Crystal; Symmetry; Case; expt.; Theory; Remark; Result
(110)-oriented zinc-blende gallium(III) phosphide surface; F-43m, No. 216; film thickness 7.7 Å; surface energy = 1.9 J/m² (zinc-blende, (110) face); MS2; doubtful: it includes the strain energy of another functional's geometry; surface energy per unit area 0.87 J/m^2
Ti2GaAl; Pmmm; (110) surface, 4.6 Å film; -; GGA-PBE; doubtful: it includes the strain energy of another functional's geometry; surface energy per unit area 1.68 J/m^2
alpha-NaFeO2-type SrHfN2; -; point defect v_Hf[0], 28-atom supercell, elemental reference states; -; RPBE; doubtful: it includes the strain energy of another functional's geometry; ΔEf 10.54 eV
(10-10)-oriented Cu2InAlO4 surface; P-3m1, No. 164; film thickness 13.5 Å; -; GGA-PBE; -; ionization potential 4.89 eV
tungsten mononitride (WN); P6_3/mmc, No. 194; point defect Nb_W (site 2 of 2), 1 of 16 replaced; -; optB88-vdW; doubtful: it includes the strain energy of another functional's geometry; substitutional energy -1.87 eV
CaZrBi2; R-3m, No. 166; -; -; PET-OMAD-S (machine-learned potential); without LO-TO splitting; highest optical phonon frequency at Γ 179 cm^-1
EuSnN2; P3m1, No. 156; -; -; PET-OMat-S (machine-learned potential); -; ΔEf -0.36 eV/atom
Hf3Ge3N8; R3, No. 146; point defect C_N (next to 3 Ge), 1 of 16 replaced; -; GGA-PBE; -; "lattice parameter along the a axis 10.25 Å; unit cell dimension c 6.364 Å; mean dopant–neighbour distance over the 3 closest atoms 2.041 Å; change in cell volume per atom 1.181 %"